H2SO4-assisted Si(NH2)2F-NHSiH3 + H2O reaction (aqueous Si–N cleavage, silicon nitride cluster model), reactants plus 3 explicit H2O, preformed etchant complex conc. 1 M, associative mechanism
functional: ωB97M-V/SMD//B3LYP-D4
remark: this method missed its lab check
ΔE_elec of the reactant complex vs. separated reactants: -71.0 kJ mol⁻¹

aqueous-phase rupture of the Si–O linkage by H3PO4 in aluminum silicate modeled as the cluster SiF3-OAl(OH)2(H2O), 3 additional explicit water molecules, 1 M etchant, associative mechanism
functional: ωB97M-V/SMD//B3LYP-D4
remark: this method missed its lab check; includes the metal's uptake of water; the metal may hold too few waters; forms with a further bridge, which can be much lower, were left out
ΔE_elec of the reactant complex vs. separated reactants: -113.4 kJ mol⁻¹
electronic energy of TS1 (Si–O bond formation and H transfer) relative to the separated reactants: -88.6 kJ mol⁻¹
first-intermediate (adduct) electronic energy relative to the free reactants: -126.2 kJ mol⁻¹
electronic energy of the second saddle point (2 H transferred) relative to the separated-reactant asymptote: -75.1 kJ mol⁻¹
electronic energy ΔE of intermediate 2 (adduct) referenced to the free reactants: -103.3 kJ mol⁻¹
TS3 electronic energy referenced to the free reactants (Si-O bond-forming step): -95.5 kJ mol⁻¹

Si-O bond breaking by acid hydrolysis (H3O⁺, aqueous) in the SiF3-OSi(OH)3 cluster model of SiO2, 1 extra explicit H2O, etchant concentration 1 mol/L, stepwise via adduct
functional: ωB97M-V/SMD//B3LYP-D4
remark: this method missed its lab check; with so few waters the separated reactants lie too high, so the etchant seems too reactive
ΔE_elec of the reactant complex vs. separated reactants: -29.5 kJ mol⁻¹
electronic energy of transition state 1 (silicon–oxygen bond formation) referenced to the infinitely separated reactants: -0.5 kJ mol⁻¹
first-intermediate (adduct) electronic energy relative to the free reactants: -12.7 kJ mol⁻¹
electronic energy of the second saddle point (2 H transferred) relative to the separated-reactant asymptote: 43.5 kJ mol⁻¹
electronic energy ΔE of intermediate 2 (adduct) referenced to the free reactants: 5.9 kJ mol⁻¹
TS3 electronic energy (Si-O bond breaks, vs. free reactants): 6.4 kJ mol⁻¹

Mo–O bond cleavage in MoO2(OH)-OMoO2OH (a cluster model of MoO3) by HF2⁻ in aqueous solution, 6 added explicit waters, c(etchant) = 1 mol/L, via initial addition of the new group to the metal
functional: ωB97M-V/SMD//B3LYP-D4
remark: this method missed its lab check; includes the metal's uptake of water; the metal may hold too few waters; forms with a further bridge, which can be much lower, were left out
ΔE_elec of the reactant complex vs. separated reactants: -75.9 kJ mol⁻¹
electronic energy of transition state 1 (molybdenum–fluorine bond formation) referenced to the infinitely separated reactants: -67.6 kJ mol⁻¹
electronic energy ΔE of intermediate 1 (bond unbroken, new ligand other than H₂O on the metal centre) with respect to the free reactants: -111.9 kJ mol⁻¹
ΔE(TS2) relative to separated reactants, Mo-F bond formation with H transfer: -86.0 kJ mol⁻¹
electronic energy ΔE of intermediate 2 measured from the isolated reactants, with the bond retained and a new non-aqua ligand on the metal: -133.1 kJ mol⁻¹
TS3 electronic energy (Mo-O bond breaks, vs. free reactants): -90.7 kJ mol⁻¹

hydrolytic cleavage of the gallium–nitrogen bond of the GaN model compound GaF2(H2O)-NHGa(OH)2(H2O) by H2O in an aqueous medium, hydrolysis in pure H₂O, 3 explicit waters in addition to the reactants
functional: ωB97M-V/SMD//B3LYP-D4
remark: this method missed its lab check; includes the metal's uptake of water; the metal may hold too few waters; forms with a further bridge, which can be much lower, were left out
ΔE_elec of the reactant complex vs. separated reactants: -75.7 kJ mol⁻¹
ΔE_elec(TS, Ga–N cleavage) vs. separated reactants: -6.9 kJ mol⁻¹
electronic energy of the product complex relative to the isolated reactants: -83.4 kJ mol⁻¹

cleavage of the Ge–Si bond by aqueous F⁻ in the Ge(SiH3)(OH)F-SiH3 cluster model of SiGe, 3 additional explicit water molecules, 1 M etchant, associative mechanism
functional: ωB97M-V/SMD//B3LYP-D4
remark: this method missed its lab check
ΔE_elec of the reactant complex vs. separated reactants: -45.4 kJ mol⁻¹
first-intermediate (adduct) electronic energy relative to the free reactants: -63.6 kJ mol⁻¹
electronic energy of the second transition state relative to the separated reactants (Ge-O forms and Ge-Si breaks): 64.0 kJ/mol
electronic energy of the second intermediate (bond cleaved, new group on the central atom) relative to the separated reactants: 58.8 kJ mol⁻¹
electronic energy ΔE of the third TS (transfer of H) measured from the isolated reactants: 66.5 kJ mol⁻¹
electronic energy of the product complex relative to the isolated reactants: -91.8 kJ mol⁻¹

Ge–Ge bond rupture on HF2⁻ attack in aqueous medium (germanium represented by the cluster GeH2(GeH3)–GeH3), 6 more waters included explicitly, 1 mol dm⁻³ etchant, proceeds directly with no adduct
functional: ωB97M-V/SMD//B3LYP-D4
remark: this method missed its lab check
ΔE_elec of the reactant complex vs. separated reactants: -15.3 kJ mol⁻¹
electronic energy of the intermediate (bond cleaved, new group on the center) relative to the separated reactants: 101.8 kJ mol⁻¹
relative electronic energy of TS2 (H transfer, separated reactants as zero): 112.2 kJ mol⁻¹
electronic energy of the product complex relative to the isolated reactants: -13.1 kJ mol⁻¹

Zn-O bond cleavage in Zn(OH)(H2O)2-OIn(OH)2(H2O) (a cluster model for In, Ga, Zn or Sn oxides such as IGZO or ITO) by aqueous HCl, extra explicit H2O: 3, etchant: 1 mol/L, preassociated, pathway: metal binds incoming ligand first
functional: ωB97M-V/SMD//B3LYP-D4
remark: this method missed its lab check; includes the metal's uptake of water; the metal may hold too few waters; forms with a further bridge, which can be much lower, were left out
ΔE_elec of the reactant complex vs. separated reactants: -141.2 kJ mol⁻¹
electronic energy of the intermediate (bond intact, new non-water ligand on the metal) relative to separated reactants: -169.4 kJ mol⁻¹
electronic energy of the second transition state relative to the separated reactants (Zn-O forms and Zn-O breaks): -124.2 kJ/mol

hydrolytic Si–O bond cleavage in the aluminum silicate cluster Si(OH)3-OAl(OH)2(H2O) with aqueous H3O⁺ as the acid, 3 additional explicit water molecules, 1 M etchant, associative mechanism
functional: ωB97M-V/SMD//B3LYP-D4
remark: this method missed its lab check; includes the metal's uptake of water; the metal may hold too few waters; forms with a further bridge, which can be much lower, were left out
ΔE_elec of the reactant complex vs. separated reactants: -107.7 kJ mol⁻¹
first-intermediate (adduct) electronic energy relative to the free reactants: -47.8 kJ mol⁻¹
relative electronic energy of TS2 (H transfer, separated reactants as zero): -48.9 kJ mol⁻¹
electronic energy ΔE of intermediate 2 (adduct) referenced to the free reactants: -83.2 kJ mol⁻¹
TS3 electronic energy (Si-O bond breaks, vs. free reactants): -57.1 kJ mol⁻¹

hydrolytic cleavage of the silicon–oxygen bond of the SiO2 model compound SiF3-OSi(OH)3 by H2O in an aqueous medium, 1 M etchant, no further explicit water, associative path
functional: ωB97M-V/SMD//B3LYP-D4
remark: this method missed its lab check
ΔE_elec of the reactant complex vs. separated reactants: -22.9 kJ mol⁻¹
electronic energy of transition state 1 (silicon–oxygen bond formation) referenced to the infinitely separated reactants: -16.0 kJ mol⁻¹
first-intermediate (adduct) electronic energy relative to the free reactants: -19.5 kJ mol⁻¹
relative electronic energy of TS2 (H transfer, separated reactants as zero): 88.3 kJ mol⁻¹
electronic energy ΔE of intermediate 2 (adduct) referenced to the free reactants: 1.4 kJ mol⁻¹
TS3 electronic energy (Si-O bond breaks, vs. free reactants): 3.1 kJ mol⁻¹

the aqueous cleavage of the Hf-O bond of Hf(OH)3-OAl(OH)2(H2O) (a cluster model of doped or mixed HfO2) by HCl, 3 further explicit waters, etchant at 1 mol/L, its parts already together, direct path with no adduct
functional: ωB97M-V/SMD//B3LYP-D4
remark: this method missed its lab check; includes the metal's uptake of water; the metal may hold too few waters; forms with a further bridge, which can be much lower, were left out
ΔE_elec of the reactant complex vs. separated reactants: -174.9 kJ mol⁻¹
electronic energy of the transition state relative to the separated reactants (Hf-Cl forms and Hf-O breaks): -137.4 kJ/mol
electronic energy of the product complex relative to the isolated reactants: -165.3 kJ mol⁻¹

cleavage of the Ge–Cl bond in Ge(OH)3-Cl by aqueous HCl, reactants plus 3 explicit H2O, preformed etchant complex conc. 1 M, associative mechanism
functional: ωB97M-V/SMD//B3LYP-D4
remark: this method missed its lab check
ΔE_elec of the reactant complex vs. separated reactants: -49.6 kJ mol⁻¹
electronic energy of transition state 1 (germanium–chlorine bond formation) referenced to the infinitely separated reactants: -45.0 kJ mol⁻¹
ΔE_elec of the intermediate (adduct) vs. separated reactants: -39.4 kJ mol⁻¹
TS2 electronic energy (Ge-Cl bond breaks, vs. free reactants): -45.8 kJ mol⁻¹
electronic energy of the product complex relative to the isolated reactants: -49.6 kJ mol⁻¹

aqueous-phase rupture of the Si–O linkage by the OH⁻ ion in aluminum silicate modeled as the cluster SiF3-OAl(OH)2(H2O), 3 additional explicit water molecules, 1 M etchant, associative mechanism
functional: ωB97M-V/SMD//B3LYP-D4
remark: this method missed its lab check; includes the metal's uptake of water; the metal may hold too few waters; forms with a further bridge, which can be much lower, were left out
ΔE_elec of the reactant complex vs. separated reactants: -151.2 kJ mol⁻¹
electronic energy of transition state 1 (silicon–oxygen bond formation) referenced to the infinitely separated reactants: -137.8 kJ mol⁻¹
first-intermediate (adduct) electronic energy relative to the free reactants: -151.4 kJ mol⁻¹
electronic energy of the second saddle point (2 H transferred) relative to the separated-reactant asymptote: -127.8 kJ mol⁻¹
electronic energy ΔE of intermediate 2 (adduct) referenced to the free reactants: -169.4 kJ mol⁻¹
electronic energy ΔE of the third TS (transfer of H) measured from the isolated reactants: -140.5 kJ mol⁻¹

Si-N bond breaking by aqueous NH4⁺/HF2⁻ etchant in the Si nitride model cluster Si(NHSiH3)(NH2)2-NHSiH3, reactants plus 3 explicit H2O, preformed etchant complex conc. 1 M, associative mechanism
functional: ωB97M-V/SMD//B3LYP-D4
remark: this method missed its lab check
ΔE_elec of the reactant complex vs. separated reactants: -54.2 kJ mol⁻¹
electronic energy of transition state 1 (silicon–fluorine bond formation) referenced to the infinitely separated reactants: -58.0 kJ mol⁻¹
first-intermediate (adduct) electronic energy relative to the free reactants: -112.8 kJ mol⁻¹
relative electronic energy of TS2 (H transfer, separated reactants as zero): -92.3 kJ mol⁻¹
electronic energy ΔE of intermediate 2 (adduct) referenced to the free reactants: -108.9 kJ mol⁻¹
TS3 electronic energy referenced to the free reactants (Si-F bond-forming step): -69.2 kJ mol⁻¹

Ge–N bond breaking by OH⁻(aq) in the GeF3-NH2 cluster model of an oxidized Ge nitride surface, 3 additional explicit water molecules, 1 M etchant, associative mechanism
functional: ωB97M-V/SMD//B3LYP-D4
remark: this method missed its lab check
ΔE_elec of the reactant complex vs. separated reactants: -33.5 kJ mol⁻¹
electronic energy of TS1 (Ge–O bond formation and H transfer) relative to the separated reactants: -26.1 kJ mol⁻¹
first-intermediate (adduct) electronic energy relative to the free reactants: -178.0 kJ mol⁻¹
TS2 electronic energy referenced to the free reactants (Ge-O bond-forming step): -146.8 kJ mol⁻¹
electronic energy ΔE of intermediate 2 (adduct) referenced to the free reactants: -154.8 kJ mol⁻¹
relative electronic energy of TS3 (transfer of 2 H, separated reactants = 0): -141.6 kJ mol⁻¹

Si(SiH3)2(OH)-H + CH3COOOH + HF reaction in water oxidizing the Si-H bond (silicon cluster model), extra explicit H2O: 3, etchant: 1 M and preassociated, oxidation: multistep
functional: ωB97M-V/SMD//B3LYP-D4
remark: this method missed its lab check
ΔE_elec of the reactant complex vs. separated reactants: -41.3 kJ mol⁻¹
electronic energy of TS1 (Si–O bond formation and H transfer) relative to the separated reactants: 7.8 kJ mol⁻¹
first-intermediate (adduct) electronic energy relative to the free reactants: 6.6 kJ mol⁻¹
electronic energy of the second saddle point (4 H transferred) relative to the separated-reactant asymptote: 9.6 kJ mol⁻¹
electronic energy ΔE of intermediate 2 (adduct) referenced to the free reactants: -18.0 kJ mol⁻¹
electronic energy of the third transition state relative to the separated reactants (H-O forms, Si-H breaks, O-O breaks and 3 H transfers): 52.7 kJ/mol

Ga-O bond breaking by acid hydrolysis (H3O⁺, aqueous) in the GaF2(H2O)-OGa(OH)2(H2O) cluster model of Ga2O3, hydrolysis reaction, 3 additional explicit waters, etchant concentration 1 mol/L
functional: ωB97M-V/SMD//B3LYP-D4
remark: this method missed its lab check; includes the metal's uptake of water; the metal may hold too few waters; forms with a further bridge, which can be much lower, were left out
ΔE_elec of the reactant complex vs. separated reactants: -118.3 kJ mol⁻¹
electronic energy of the product complex relative to the isolated reactants: -106.2 kJ mol⁻¹

reaction of H2O2 with GaCl2(H2O)–OGa(OH)2(H2O) (model compound for Ga2O3) in water that cleaves the Ga–O linkage but not the reagent's O–O bond, 3 added explicit waters, c(etchant) = 1 mol/L, via initial addition of the new group to the metal
functional: ωB97M-V/SMD//B3LYP-D4
remark: this method missed its lab check; includes the metal's uptake of water; the metal may hold too few waters; forms with a further bridge, which can be much lower, were left out
ΔE_elec of the reactant complex vs. separated reactants: -76.1 kJ mol⁻¹
electronic energy of TS1 (Ga–O bond formation and H transfer) relative to the separated reactants: -55.1 kJ mol⁻¹
electronic energy of the intermediate (bond intact, new non-water ligand on the metal) relative to separated reactants: -76.7 kJ mol⁻¹
TS2 electronic energy (Ga-O bond breaks, vs. free reactants): -57.0 kJ mol⁻¹
electronic energy of the product complex relative to the isolated reactants: -69.6 kJ mol⁻¹

the aqueous cleavage of the Ge-O bond of Ge(GeH3)2(OH)-OGeH3 (a cluster model of germanium's native oxide) by HF, 3 further explicit waters, etchant at 1 mol/L, associative path
functional: ωB97M-V/SMD//B3LYP-D4
remark: this method missed its lab check
ΔE_elec of the reactant complex vs. separated reactants: -42.0 kJ mol⁻¹
electronic energy of TS1 (Ge–F bond formation and H transfer) relative to the separated reactants: -1.4 kJ mol⁻¹
ΔE_elec of the intermediate (adduct) vs. separated reactants: -51.3 kJ mol⁻¹
TS2 electronic energy (Ge-O bond breaks, vs. free reactants): -44.2 kJ mol⁻¹
electronic energy of the product complex relative to the isolated reactants: -55.3 kJ mol⁻¹

rupture of the Si–N linkage of Si(NHSiH3)2(NH2)-NH2, a molecular model of silicon nitride, by F⁻ together with NH4⁺ in aqueous medium, reactants plus 3 explicit H2O, preformed etchant complex conc. 1 M, associative mechanism
functional: ωB97M-V/SMD//B3LYP-D4
remark: this method missed its lab check
ΔE_elec of the reactant complex vs. separated reactants: -42.8 kJ mol⁻¹
electronic energy of transition state 1 (silicon–fluorine bond formation) referenced to the infinitely separated reactants: -21.5 kJ mol⁻¹
first-intermediate (adduct) electronic energy relative to the free reactants: -84.3 kJ mol⁻¹
electronic energy ΔE of intermediate 2 (adduct) referenced to the free reactants: -87.9 kJ mol⁻¹
TS2 electronic energy (Si-N bond breaks, vs. free reactants): -51.7 kJ mol⁻¹
electronic energy of the product complex relative to the isolated reactants: -122.2 kJ mol⁻¹

oxidation of the Si–Si bond in the silicon cluster model SiH2(SiH3)-SiH3 by HO2⁻ in aqueous solution, stepwise oxidation, etchant concentration 1 mol/L, no extra explicit H2O
functional: ωB97M-V/SMD//B3LYP-D4
remark: this method missed its lab check; with so few waters the separated reactants lie too high, so the etchant seems too reactive
ΔE_elec of the reactant complex vs. separated reactants: -10.9 kJ mol⁻¹
electronic energy of the first intermediate relative to the separated reactants (with the bond whole): -54.6 kJ/mol
electronic energy of the second transition state relative to the separated reactants (Si-O forms and Si-O breaks): -27.8 kJ/mol
electronic energy ΔE of intermediate 2 (adduct) referenced to the free reactants: -52.3 kJ mol⁻¹
electronic energy of the third transition state relative to the separated reactants (Si-O forms, Si-Si breaks and O-O breaks): -16.3 kJ/mol
electronic energy of the product complex relative to the isolated reactants: -555.2 kJ mol⁻¹

the aqueous cleavage of the Ti-O bond of Ti(OH)3-OTi(OH)3 (a cluster model of TiO2) by H2O2 (keeping its O-O bond), 3 further explicit waters, etchant at 1 mol/L, a path on which the metal first binds the new group
functional: ωB97M-V/SMD//B3LYP-D4
remark: this method missed its lab check; includes the metal's uptake of water; the metal may hold too few waters; forms with a further bridge, which can be much lower, were left out
ΔE_elec of the reactant complex vs. separated reactants: -84.2 kJ mol⁻¹
electronic energy of transition state 1 (titanium–oxygen bond formation) referenced to the infinitely separated reactants: -68.3 kJ mol⁻¹
electronic energy ΔE of intermediate 1 (bond unbroken, new ligand other than H₂O on the metal centre) with respect to the free reactants: -78.3 kJ mol⁻¹
relative electronic energy of TS2 (H transfer, separated reactants as zero): -66.0 kJ mol⁻¹
electronic energy ΔE of intermediate 2 measured from the isolated reactants, with the bond retained and a new non-aqua ligand on the metal: -100.9 kJ mol⁻¹
electronic energy ΔE of the third TS (transfer of H) measured from the isolated reactants: -93.2 kJ mol⁻¹

the aqueous cleavage of the W-O bond of WO2(OH)-OWO2OH (a cluster model of WO3) by H3PO4, no further explicit waters, etchant at 1 mol/L, a path on which the metal first binds the new group
functional: ωB97M-V/SMD//B3LYP-D4
remark: this method missed its lab check; includes the metal's uptake of water; the metal may hold too few waters; forms with a further bridge, which can be much lower, were left out
ΔE_elec of the reactant complex vs. separated reactants: -58.7 kJ mol⁻¹
electronic energy of transition state 1 (tungsten–oxygen bond formation) referenced to the infinitely separated reactants: -56.3 kJ mol⁻¹
electronic energy ΔE of intermediate 1 (bond unbroken, new ligand other than H₂O on the metal centre) with respect to the free reactants: -80.7 kJ mol⁻¹
TS2 electronic energy referenced to the free reactants (W-O bond-forming step): -68.0 kJ mol⁻¹
electronic energy ΔE of intermediate 2 measured from the isolated reactants, with the bond retained and a new non-aqua ligand on the metal: -79.9 kJ mol⁻¹
TS3 electronic energy (W-O bond breaks, vs. free reactants): -52.1 kJ mol⁻¹

H3PO4-assisted attack of water on SiF3-OHf(OH)3 (a cluster representing hafnium silicate) that breaks the Si–O bond in aqueous solution, 3 additional explicit water molecules, 1 M etchant, associative mechanism
functional: ωB97M-V/SMD//B3LYP-D4
remark: this method missed its lab check; includes the metal's uptake of water; the metal may hold too few waters; forms with a further bridge, which can be much lower, were left out
ΔE_elec of the reactant complex vs. separated reactants: -136.4 kJ mol⁻¹
ΔE_el(separated reactants → TS1, Si–O formation + 2 H transfers): -120.5 kJ mol⁻¹
first-intermediate (adduct) electronic energy relative to the free reactants: -145.1 kJ mol⁻¹
relative electronic energy of TS2 (H transfer, separated reactants as zero): -120.4 kJ mol⁻¹
electronic energy ΔE of intermediate 2 (adduct) referenced to the free reactants: -127.0 kJ mol⁻¹
TS3 electronic energy referenced to the free reactants (Si-O bond-forming step): -109.4 kJ mol⁻¹

oxidation of the Ge–Si bond in GeH(OH)2-SiH3 (a cluster model of SiGe) by aqueous H2O2 in the presence of NH3, extra explicit H2O: 3, etchant: 1 M and preassociated, oxidation: multistep
functional: ωB97M-V/SMD//B3LYP-D4
remark: this method missed its lab check
ΔE_elec of the reactant complex vs. separated reactants: -46.4 kJ mol⁻¹
electronic energy of TS1 (Si–O bond formation and H transfer) relative to the separated reactants: -12.7 kJ mol⁻¹
E(Int) − E(separated reactants), bond intact: -37.5 kJ mol⁻¹
electronic energy of the second transition state relative to the separated reactants (Ge-O forms, Ge-Si breaks, O-O breaks and 2 H transfers): -13.1 kJ/mol
electronic energy of the product complex relative to the isolated reactants: -505.1 kJ mol⁻¹

hydrolytic cleavage of the silicon–nitrogen bond of the SiBN model compound SiF3-NHBH2 by H2O in an aqueous medium, associative mechanism, in pure water, 3 extra water molecules treated explicitly
functional: ωB97M-V/SMD//B3LYP-D4
remark: this method missed its lab check
ΔE_elec of the reactant complex vs. separated reactants: -21.2 kJ mol⁻¹
first-intermediate (adduct) electronic energy relative to the free reactants: -42.9 kJ mol⁻¹
electronic energy of the second saddle point (3 H transferred) relative to the separated-reactant asymptote: 10.4 kJ mol⁻¹
electronic energy ΔE of intermediate 2 (adduct) referenced to the free reactants: -31.3 kJ mol⁻¹
TS3 electronic energy (Si-N bond breaks, vs. free reactants): -31.4 kJ mol⁻¹
electronic energy of the product complex relative to the isolated reactants: -68.9 kJ mol⁻¹

the aqueous cleavage of the In-N bond of In(OH)2(H2O)-NHIn(OH)2(H2O) (a cluster model of InN) by HF, 3 further explicit waters, etchant at 1 mol/L, a path on which the metal first binds the new group
functional: ωB97M-V/SMD//B3LYP-D4
remark: this method missed its lab check; includes the metal's uptake of water; the metal may hold too few waters; forms with a further bridge, which can be much lower, were left out
ΔE_elec of the reactant complex vs. separated reactants: -135.4 kJ mol⁻¹
electronic energy of TS2 (In-N bond cleavage and H transfer) relative to the separated reactants: -77.0 kJ mol⁻¹

the aqueous oxidation of the Si-Sb bond of SiF3-SbH2 (a cluster model of antimony-doped silicon) by HO2⁻, 3 further explicit waters, etchant at 1 mol/L, multistep oxidation
functional: ωB97M-V/SMD//B3LYP-D4
remark: this method missed its lab check
ΔE_elec of the reactant complex vs. separated reactants: -25.3 kJ mol⁻¹
ΔE_elec of the intermediate (adduct) vs. separated reactants: -114.4 kJ mol⁻¹
relative electronic energy of TS2 (Sb-O forming, Si-Sb breaking, O-O breaking, H transfer) vs. separated reactants: -83.9 kJ mol⁻¹
electronic energy of the product complex relative to the isolated reactants: -558.4 kJ mol⁻¹

aqueous-phase scission of the titanium–oxygen bond in Ti(OH)3-OTi(OH)3 (a molecular model for TiO2) by HF, no added explicit water, 1 mol L⁻¹ etchant, pathway initiated by coordination of the incoming group at the metal
functional: ωB97M-V/SMD//B3LYP-D4
remark: this method missed its lab check; includes the metal's uptake of water; the metal may hold too few waters; forms with a further bridge, which can be much lower, were left out
ΔE_elec of the reactant complex vs. separated reactants: -42.7 kJ mol⁻¹
electronic energy of TS1 (Ti–F bond formation and H transfer) relative to the separated reactants: -36.9 kJ mol⁻¹
electronic energy ΔE of intermediate 1 (bond unbroken, new ligand other than H₂O on the metal centre) with respect to the free reactants: -95.6 kJ mol⁻¹
electronic energy of the second saddle point (2 H transferred) relative to the separated-reactant asymptote: -23.0 kJ mol⁻¹
electronic energy ΔE of intermediate 2 measured from the isolated reactants, with the bond retained and a new non-aqua ligand on the metal: -63.6 kJ mol⁻¹
TS3 electronic energy (Ti-O bond breaks, vs. free reactants): -49.4 kJ mol⁻¹

aqueous hydrolysis of the silicon–nitrogen bond by H2O in silicon nitride modeled as the SiF3-NHSiH3 cluster, associative mechanism, in pure water, 2 extra water molecules treated explicitly
functional: ωB97M-V/SMD//B3LYP-D4
remark: this method missed its lab check
ΔE_elec of the reactant complex vs. separated reactants: -22.4 kJ mol⁻¹
electronic energy of transition state 1 (silicon–oxygen bond formation) referenced to the infinitely separated reactants: -22.2 kJ mol⁻¹
first-intermediate (adduct) electronic energy relative to the free reactants: -46.5 kJ mol⁻¹
TS2 electronic energy referenced to the free reactants (Si-O bond-forming step): -16.0 kJ mol⁻¹
electronic energy ΔE of intermediate 2 (adduct) referenced to the free reactants: -23.4 kJ mol⁻¹
electronic energy of TS3 (Si–O bond cleavage and H transfer) relative to separated reactants: -14.8 kJ mol⁻¹

reaction Ge(OH)3-OH + H2O (Ge–O cleavage, aq), associative mechanism, in pure water, 3 extra water molecules treated explicitly
functional: ωB97M-V/SMD//B3LYP-D4
remark: this method missed its lab check
ΔE_elec of the reactant complex vs. separated reactants: -41.6 kJ mol⁻¹
electronic energy of transition state 1 (germanium–oxygen bond formation) referenced to the infinitely separated reactants: -22.4 kJ mol⁻¹
first-intermediate (adduct) electronic energy relative to the free reactants: -27.2 kJ mol⁻¹
electronic energy of the second saddle point (2 H transferred) relative to the separated-reactant asymptote: 5.5 kJ mol⁻¹
electronic energy ΔE of intermediate 2 (adduct) referenced to the free reactants: -0.5 kJ mol⁻¹
relative electronic energy of TS3 (transfer of 2 H, separated reactants = 0): 5.4 kJ mol⁻¹

the aqueous oxidation of the Ge-Si bond of GeH3-SiH3 (a cluster model of SiGe) by H2O2 with HF, 3 further explicit waters, etchant at 1 mol/L, its parts already together, multistep oxidation
functional: ωB97M-V/SMD//B3LYP-D4
remark: this method missed its lab check
ΔE_elec of the reactant complex vs. separated reactants: -16.8 kJ mol⁻¹
E(Int) − E(separated reactants), bond intact: 63.6 kJ mol⁻¹
electronic energy of the second transition state relative to the separated reactants (Ge-O forms, Ge-Si breaks, O-O breaks and 2 H transfers): 86.3 kJ/mol
electronic energy of the product complex relative to the isolated reactants: -459.8 kJ mol⁻¹